| Compound | Space group | Functional | Remark | DOS within ~0.4 eV of EF [states/eV per atom] |
|---|---|---|---|---|
| rhombohedral Ag7In6 | R-3m, No. 166 | PBEsol | doubtful | 0.341 |